Simulation summary

Calculations on BaCuSi2O6 in I4/m with r²SCAN yield a highest magnetic moment on any atom of 0.67 μ_B, a saturation magnetisation μ_0M_s of 0.00 T and an E(lowest non-FM order) − E(FM) of -7 meV per magnetic atom.